Calculated properties

Crystal & Space group & System & Functional & Result \\
\hline
Tl5Ag4Te4 & I4/m & - & r²SCAN+rVV10 & heat of formation -0.21 eV per atom \\
Cu2HgSnTe4 & I-4 & (211) surface & r²SCAN+rVV10 & surface energy γ 0.48 J/m^2 \\
β-Al₂TiO₅ & - & manganese-for-aluminum substitution (MnAl) & r²SCAN, against HSE06's band edges & depth of the donor charge transition level from the CBM 2.01 eV; acceptor level position above E_v 3.80 eV; deepest defect level measured from the nearest band edge 2.01 eV \\
1T-CrSe₂ & - & - & rev-vdW-DF2 & heat of formation -0.46 eV per atom \\
orthorhombic Ta₃CP & Cmcm & no spin & DFT (r2SCAN) & heat of formation -0.75 eV per atom \\
monoclinic In₄Se₃S₂ & C2/m & - & r²SCANh & heat of formation -0.65 eV per atom \\
Sc6Pt5 & Immm & - & r²SCAN+rVV10 & mean atomic volume 18.6 Å3/atom \\
tetragonal ordered Hg₀.₇₅Cd₀.₂₅S & I4̄2m & (001) slab & r²SCAN+rVV10 & ionization potential (IP) 5.83 eV \\
FeAs2O6 & P-31m & - & r²SCAN+U & total magnetic moment per atom 0.00 μB/atom \\
triclinic RbSbSe₂ & P1̄ & - & r²SCAN+rVV10 & total magnetic moment per atom 0.00 μB/atom \\
Sr3MnN3 & P63/m & (10-11) surface & DFT (r2SCAN) & work function 2.51 eV \\
orthorhombic Sc₁₁Ga₂₀ReO₄₈ & F222 & - & DFT (r2SCAN) & mean atomic volume 10.6 Å3/atom \\